Computed values

free-standing (101) slab of polar orthorhombic (Pca21) ZrO2 with 8 cation layers, polar axis: c, adsorbed HF: 1 per face, cell area: 37 Å² / r2SCAN+rVV10 (remark: not checked against measurements; it may have no barrier to the lower form; only metastable) / ECN of cation layer 1 from the P+ surface 5.8 / ECN of cation layer 2 from the P+ surface 6.2 / ECN of cation layer 3 from the P+ surface 6.5 / ECN of cation layer 4 from the P+ surface 6.4 / ECN of cation layer 5 from the P+ surface 6.4 / ECN of cation layer 6 from the P+ surface 6.5
Sb2Te3 (R-3m), cleavage along the (0001) plane, tetradymite structure, cleaved between atomic planes 2.98 Å apart, Te-terminated on both sides / optB88-vdW on rescaled r2SCAN+rVV10 geometries (remark: not checked against measurements) / σ_max in rigid decohesion (estimated at the r2SCAN+rVV10 peak-traction opening) 1.29 GPa
ZB ZnO containing 8.33% lithium and 8.33% yttrium (cation basis), no applied stress, one SQS realization with cell contents Zn40Li4Y4O48 / r2SCAN+rVV10 / effective coordination number of zinc 4.0 / average bond distance of Zn to its bonded neighbors 1.967 Å / effective coordination number of yttrium 4.0 / average bond distance of Y to its bonded neighbors 2.134 Å / effective coordination number of lithium 3.9 / average bond distance of Li to its bonded neighbors 1.968 Å
hydroxylated wurtzite ZnO(0001), with 5.6 bridging OH per nm², surface O atom (bonded to Zn, and to Ga of the adsorbate; accepting an H bond from O; 0.6 Å above the adsorbate-free surface's top heavy atom) beside the adsorbed product of the step O-H* + Ga(NMe2)3 → O-Ga(NMe2)2* + HNMe2, coverage 0.92 per nm² / PBEsol ΔSCF on r2SCAN+rVV10 geometries (remark: its lab check passed, but had no case like this; the slab has an unscreened polarization field; the slab's own field lowers the top's lines by roughly 0.2 eV against the substrate's; the product may have lower forms) / EB(O 1s) (adsorbate-free surface E_vac = 0, calibrated to one experimental line) 532.27 eV / O 1s CLS relative to the substrate component -1.26 eV
C/W(100), 1.2 carbon atoms per square nanometre, energetically most favourable site / rev-vdW-DF2 (remark: this method missed its lab check on pure metals) / chemisorption energy of C for μ_C = E(CH4) − 2 E(H2) (gas-phase references, negative if exothermic) -0.31 eV
interstitial H in amorphous In-Ga-Zn oxide (In:Ga:Zn = 3:1:2), 168-atom sample no. 2 / r2SCAN + transition-state theory (remark: a learned potential made the glass; the activation energy is too high, to judge by measurements) / log₁₀(D / cm² s⁻¹) in charge state +1 at 100 °C -21.5 / log₁₀(D / cm² s⁻¹) in charge state +1 at 200 °C -17.4 / log₁₀(D / cm² s⁻¹) in charge state +1 at 300 °C -14.6 / log₁₀(D / cm² s⁻¹) in charge state +1 at 400 °C -12.6
amorphous-phase HfO2, θ(F) = 6.7 nm⁻², ligand transfer F* + GeCl4 → Cl* + GeFCl3, which hands Cl to a top Hf atom (originally bonded to 5 F and 1 O), 1.19 nm² supercell / transition-state theory on RPBE//r2SCAN+rVV10 (remark: r2SCAN+rVV10 missed its lab check on barriers; one patch of a glass that a learned potential made; the barrier may be largely the molecule's release from another site; the surface is metastable, as it has a lower form) / log10 of the rate per vacant site in s⁻¹ for barrier crossing from the gas phase, 1 Torr and 150 °C -11.8 / log10 of the rate per vacant site in s⁻¹ for barrier crossing from the gas phase, 1 Torr and 250 °C -9.5 / log10 of the rate per vacant site in s⁻¹ for barrier crossing from the gas phase, 1 Torr and 350 °C -7.9
aqueous Al(OH)2(H2O)-NH2 + HCl reaction (Al–N cleavage, AlN cluster model), 1 M pre-complexed etchant, +3 explicit H2O, new metal-ligand bond forms first / r2SCAN-D4/SMD//B3LYP-D4 (remark: this method missed its lab check; the change with temperature is unreliable; the metal has fewer neighbors than in many solids, so may react far more easily than its film; the metal may hold too few waters; ωB97M-V's barriers on metals are below measured ones) / log10 of the reaction rate per bond in 1/s from the Eyring equation at 80 °C with the preassociated etchant complex at 1 M 6.3
Zn0.67Mg0.33O in the flat-layer P6_3/mmc-type hexagonal structure (planarity imposed), cation sites 2.08% occupied by Si and 2.08% vacant for charge neutrality, no applied stress, one SQS realization with cell contents Zn30Mg16SiO48 / r2SCAN+rVV10 / effective coordination number of zinc 4.5 / average bond distance of Zn to its bonded neighbors 2.029 Å / effective coordination number of magnesium 4.8 / average bond distance of Mg to its bonded neighbors 2.027 Å / effective coordination number of silicon 4.5 / average bond distance of Si to its bonded neighbors 1.729 Å
HfZrO4 (Pc), Co_{Hf}, polar orthorhombic phase, Hf and Zr in alternate (001) planes, charge +1, spin 1, about C1 symmetry, nucleus: O with 1 Co at 1.85 Å and 2 Zr at 2.09 to 2.21 Å, 1.85 Å from the atom with the most spin / PBEsol on HSE06 geometries (remark: a lower, rearranged state exists; the ground state is unsure; another electronic state than HSE06's) / isotropic hyperfine interaction with the oxygen-17 nucleus -5.04 MHz / ¹⁷O anisotropic HFCC A_aniso (A∥ = A_iso + 2A_aniso) -7.26 MHz / ¹⁷O nuclear quadrupole coupling e²Qq/h -6.48 MHz / spin density integrated over the atom's Voronoi cell 0.063 electrons
SiO2/Si(001) interface, Si dangling bond (backed by three Si, a centre of the Pb family) near the interface, 0.9 Å into the Si from interface 1, total charge 0, reaction: Si-F + H2O → Si-OH + HF / HSE06 (remark: one path at one site in one model; the products have a lower arrangement; not checked against measurements) / back-reaction barrier, Eb,rev 0.83 eV
bare Cu(111), C atom (bonded to 3 H and C; one of 6 alike) of intact adsorbed W(NtBu)2(NMe2)2, coverage 0.67 per nm² / r2SCAN on r2SCAN+rVV10 geometries (remark: the hole is probably overscreened in this small cell; a charge-transfer final state, so the main line may lie higher) / final-state partial charge on C from Bader analysis, including the charge of the core hole -1.10 e / ΔN_Bader of the adsorbate (core-hole state minus ground state, overestimates charge transfer) 0.57
aqueous [Co(C2H8N2)3]²⁺, octahedral, quartet, ligand bound by 6 amine N; ligand, in any protonation state: ethylenediamine / B3LYP-D4/C-PCM with 12 explicit outer waters / mean coordination bond length ⟨Co–N(amine)⟩ 2.191 Å / total number of HBs donated to the outer solvating waters 5 / number of HOH···solute hydrogen bonds from the outer waters 0.00
Se at the site of a nitrogen dangling bond with two Ga neighbours and one Al neighbour, near a Si3N4–polar Al0.25Ga0.75N interface, interface 2 (Si3N4 on N-polar Al0.25Ga0.75N(000-1)), 1.1 Å into the Al0.25Ga0.75N / TASK (remark: one site in one model; shallow levels aren't counted; includes a wider rearrangement of the stack) / lowest-energy charge state over the entire Al0.25Ga0.75N bandgap 0.00 e
α-cristobalite SiO2(101) with 4.9 single silanols per nm², etch step (*NH)(*O)2SiF + HF(g) + NH3(g) → (*O)2SiF2···*NH2 + NH3(g) (HF adding across the Si-N back bond, with NH3 as the proton's relay; NH in place of one of the site's O neighbours), 1.63 nm² cell / ωB97M-V//r2SCAN+rVV10 with a CCSD(T) cluster correction (remark: not checked against measurements; a proton is already shared or passed in the adsorbed state) / co-adsorption energy of both molecules before reaction (negative if bound) -1.28 eV
amorphous Si3N4 substrate covered with NH2 at 4.3 per nm² and NH at 4.3 per nm², etch step (*N)3Si(NH2) + HF(g) + NH3(g) → (*N)3SiF + NH3(g) + NH3(g) (HF replacing NH2, with NH3 as the proton's relay), Si site with initial Si-N bond lengths of 1.72, 1.75, 1.77 and 1.77 Å, cleavage of the 1.72 Å bond, 1.16 nm² surface cell / RPBE//r2SCAN+rVV10 (remark: not checked against measurements; one patch of a glass that a learned potential made; one site of one small amorphous model; the surface is metastable, as it has a lower form) / co-adsorption energy of the two reactant molecules (negative if bound) -0.74 eV